Compound  Space group  System  Theory  Remark  Result
Ba₂Ge  Fm-3m  -  G0W0 from HSE06 with spin-orbit coupling  -  E_inv (G0W0, negative for inverted bands) 0.54 eV; G0W0 class margin 0.54 eV
Cu₅SeS₄  C2/m  -  r²SCAN+rVV10  -  average volume per atom 17.3 Å^3/atom
NbVAs2  P21/m  -  DFT (r2SCAN)  -  net spin moment 0.00 μ_B/atom
Ba3V2O8  R-3m  (0001) surface  DFT (r2SCAN)  -  ionization potential 4.71 eV
CoAu2Te5  P-6m2  -  r²SCAN+rVV10  -  average volume per atom 26.3 Å^3/atom
SrLa₃SbSe₄  P2₁/m  -  DFT (r2SCAN)  -  formation energy -2.13 eV/atom
Y₃B  Cmcm  -  DFT (r2SCAN)  the magnetic order is undecided  largest atomic magnetic moment 0.46 Bohr magnetons; magnetic polarization J 0.19 T; absolute spin polarisation at the Fermi level 4 %; ferromagnetic stabilization energy relative to the lowest competing magnetic order 1 meV per magnetic atom
SrCa2BiN3  Imm2  -  DFT (r2SCAN)  -  theoretical density 4.67 g/cm3; ΔE vs. competing phases 63 meV atom⁻¹; cohesion energy 4.03 eV/atom; density of states at the Fermi level 0.25 per eV per atom